crystal  symmetry  system  theory  remark  result
amorphous InGaZnO4  -  O atom (bonded to 1 In, 1 Ga and 1 Zn; 3.04 Å from the defect) at interstitial H (charge -1; as H on metal; nearest metals Zn at 1.7 Å, In at 1.9 Å, Zn at 2.6 Å, Zn at 3.4 Å and Ga at 3.4 Å)  r2SCAN  not checked against measurements; a learned potential made the glass; usually not the lowest form at this charge; without the cell's charged background, about 0.2 eV higher per unit of positive charge; with the core hole its sign may differ  O 1s binding energy shift without final-state effects, relative to the O average in the defect-free film -0.20 eV; initial-state ΔBE(O 1s) vs. the same atom without the defect 0.03 eV
the gas-phase ligand exchange Ta(CH3O)5 + AlH3 → TaH(CH3O)4 + AlH2(CH3O)  -  -  ωB97X-D3(BJ)  -  Ta–H internuclear separation for the new bond in the first-listed product 1.79 angstrom; Mayer bond order of the first product's new tantalum–hydrogen bond 0.98; net atomic charge of Ta in the first product by Hirshfeld partitioning 0.78 e; Al–O internuclear separation for the new bond in the second-listed product 1.69 angstrom; Mayer's bond order for the new aluminum-oxygen bond in the second-listed product 1.17; partial atomic charge of aluminum in the second product (Hirshfeld method) 0.56 e
Cu  Fm-3m, no. 225  free-standing [111] NW (diameter 0.85 nm), 31 atoms/cell  r2SCAN  not checked against measurements  E − E_bulk per atom at 0 K 0.658 eV/atom; energy relative to bulk, normalised to the nominal surface area (T = 0 K) 1.97 J/m²
substitutional N on the O site in amorphous In-Zn-O (In:Zn = 1:1)  -  EF at CBM, vs. ½N2 and ½O2, original O-site coordination: 1 Zn (1.95 Å) + 2 In (2.05, 2.11 Å)  HSE06 (relaxed in HSE06)  a learned potential made the glass; not checked against measurements, and a related check on crystals missed; one site in one model  defect formation energy E^f[X^q] for q = +1 4.59 eV; defect formation energy E^f[X^q] for q = 0 4.52 eV; defect formation energy E^f[X^q] for q = -1 4.03 eV
monoclinic HfO2  -  Hf self-interstitial (Hf_i), q = +4  r2SCAN  such values missed their lab check, which had only other elements; the frozen core may make Hf's shifts 10 to 20% too large  initial-state chemical shift of the hafnium 4f binding energy for one atom 0.0 Å from the centre of the defect, referenced to the perfect lattice 0.81 eV; initial-state chemical shift of the hafnium 4f binding energy for one atom 2.7 Å from the centre of the defect, referenced to the perfect lattice 1.00 eV; initial-state chemical shift of the hafnium 4f binding energy for one atom 2.9 Å from the centre of the defect, referenced to the perfect lattice 0.89 eV; initial-state Hf 4f ΔBE referenced to the defect-free host (1 atom, distance to defect center 3.0 Å, algebraic minimum over 2 nonequivalent sites at that distance) 0.79 eV; initial-state Hf 4f core-level binding energy shift relative to the pristine crystal for an atom 3.0 Å from the defect center (higher value of 2 inequivalent site types at that distance) 0.91 eV; initial-state chemical shift of the hafnium 4f binding energy for one atom 3.2 Å from the centre of the defect, referenced to the perfect lattice 0.66 eV
a-InGaZnO (In:Ga:Zn = 3:1:2)  -  O atom (bonded to 1 In, 1 Ga and 1 Zn at 1.84 to 2.25 Å), quenched, defect-free, sample ID 5  r2SCAN  such values missed their lab check; a learned potential made the glass; the sign means little, as η is near 1  oxygen-17 quadrupolar coupling C_Q -3.48 MHz; asymmetry parameter of the nuclear quadrupole interaction 0.97
a-InGaZnO (In:Ga:Zn = 4:1:1)  -  In atom (bonded to 5 O; to 4 O without the defect; 2.75 Å from the defect) at interstitial H (charge +1; as a hydroxyl; nearest metals In at 2.7 Å, In at 2.8 Å, In at 2.9 Å, In at 3.0 Å and In at 3.1 Å)  r2SCAN  not checked against measurements; a learned potential made the glass; includes a lasting rearrangement of the glass; without the cell's charged background, about 0.2 eV higher per unit of positive charge; with the core hole its sign may differ  In 1s binding energy shift without final-state effects, relative to the In average in the defect-free film 0.12 eV; initial-state ΔBE(In 1s) vs. the same atom without the defect 0.16 eV
Si44N62H26 supercell representing amorphous SiN:H with 20 at% H  -  reaction Si-N + H2 → Si-H + H-N of one molecule with one Si-N bond, at a typical 1.71 Å bond making Si–N–Si angles of 117° and 126°, target Si bonded to 4 N, leaving N to 3 Si  PBE0-D3(BJ) on r2SCAN+rVV10 geometries  the glass is a bond-switching model; the attacked bond doesn't fully break  calculated E_LUMO − E_HOMO at Γ for the TS cell 5.55 eV; calculated Γ–Γ gap of the periodic cell in the product configuration 5.64 eV
HfO2/SiO2 on a (001)-oriented silicon substrate  -  Si atom (bonded to 4 O at 1.60 to 1.63 Å; 2.5 Å into the amorphous SiO2 from the SiO2/HfO2 interface nearest the channel's upper face) in a stack  HSE06 ΔSCF  atoms' shifts narrowly missed their lab check; one small model of the interface; the frozen core made Si's shifts 12% too large in test molecules; includes this model's interface dipole  Si 2p binding energy shift relative to the average inside the Si layer 3.59 eV
CoH(tmeda)Cl + SiH3SiH2Cl product channel of the gas-phase Co(tmeda)Cl2 + Si2H6 reaction  -  tmeda: tetramethylethylenediamine  ωB97X-D3(BJ)  -  ΔS_rxn at 298 K and 1 bar 26.4 J/(mol K); ZPE contribution to the enthalpy of reaction -3.6 kJ mol⁻¹
quartz (SiO2)  P3221, no. 154  C–Mg complex (CSi–MgSi), charge -1, C1 symmetry, atom: the defect's C, with 3 O as neighbours  r2SCAN  -  Einstein frequency along the stiffest axis (all other atoms fixed) 1446 1/cm; middle principal Einstein frequency of the atom with the rest of the lattice held fixed 1151 1/cm; Einstein-oscillator wavenumber ν̃_E for one atom vibrating along its axis of smallest force constant in an otherwise rigid lattice 705 1/cm
N in an interstitial site of the Σ3 (112)[1-10] symmetric tilt boundary of CsCl-type NiAl  -  1.24 at/nm² of solute  LAK + Landauer transport  the same calculation in r2SCAN missed its lab check on pure metals' clean boundaries  increase in resistance-area product over the clean boundary 0.186 fΩ m²; RA product 0.491 fΩ m²; mean electron reflectance 33.9 %; area-normalized Landauer conductance 0.6910 ×10¹⁵ S/m²
C-type (bixbyite) In2O3(111) without adsorbates  -  Cl atom (in Cl3Hf; bonded to Hf; Cl-Hf 2.32 Å) of the adsorbed product of the step HfCl4 → HfCl3* + Cl*, adsorbate coverage of 0.56 per nm²  PBEsol ΔSCF on r2SCAN+rVV10 geometries  not checked against measurements; the product may have lower forms  Cl 2p3/2 core-electron binding energy shift (ΔCEBE) relative to Cl bound to Hf in an isolated HfCl4 molecule -2.41 eV
tetragonal ZrO2 (P42/nmc) whose cation sites are 6.25% La and 6.25% Y and whose O sites are 3.12% vacant for charge compensation  -  fully relaxed, single Zr28La2Y2O62 SQS  HSE06 on r2SCAN+rVV10 geometries  not checked against measurements; the polar phase is strongly distorted  energy of the highest filled state with respect to the polar Pca2_1 phase's, with the anions as the alignment reference -0.11 eV; lowest unoccupied level relative to that of the polar Pca21 phase, aligned at the anions 0.23 eV
the gas-phase dissociative ionization e⁻ + SiHMe2Cl → SiHMeCl⁺ + CH3 + 2 e⁻  -  -  ωB97M-V//ωB97X-D3(BJ)  not checked against measurements  Eth (thermochemical, 0 K) 11.10 eV
Mg-doped polar orthorhombic HfO2 (Pca2₁) with Mg on 3.12% of cation sites and charge-compensating vacancies on 1.56% of O sites  -  (001) thin film, -1% epitaxial strain, one Hf31MgO63 SQS supercell, lowest unconstrained path found for ferroelectric switching of 32 f.u.  HSE06 on r2SCAN+rVV10 geometries  -  calculated E_gap (at the transition state) 5.65 eV